Compound & Space group & Method & p-type pinning level above the valence band edge [eV] & n-type doping limit below the CBM [eV] \\
\hline
La10Se19 & P42/n & r2SCAN+rVV10 with HSE06 band edges & 0.11 & -0.19 \\
Ag2Al2Te3Se & C2 & r2SCAN+rVV10 with HSE06 band edges & -0.08 & 0.98 \\
zircon-type ScAsO4 & I41/amd, #141 & r2SCAN with HSE06 band edges & 1.47 & 1.12 \\
CaBi6V4O20 & P-1, #2 & r2SCAN with HSE06 band edges & 1.82 & 0.83 \\
Sr2RhTaO6 & I4/m & r2SCAN with HSE06 band edges & 0.63 & 0.84 \\
BaZn2O3 & Immm & r2SCAN with HSE06 band edges & 0.62 & 0.21 \\
Zn2VN3 & Cmc21 & r2SCAN with HSE06 band edges & 1.05 & -0.45 \\
In6TeO12 & R-3, #148 & r2SCAN with HSE06 band edges & 1.62 & -0.89 \\